Simulation summary

Crystal; Symmetry; System; Functional; Remark; ¹¹B Fermi contact term A_iso [MHz]; ¹¹B anisotropic hyperfine constant b (A∥ = a + 2b) [MHz]
h-BN; P63/mmc; O on N's site next to O on N's site, at the measured lattice, charge -1, spin 1/2, about C1 symmetry, nucleus: B with 3 N at 1.44 to 1.45 Å, 2.3 Å from the atom with the most spin; r2SCAN on HSE06 geometries; in a test radical the isotropic part was over 25% off the all-electron value; 8.66; 1.52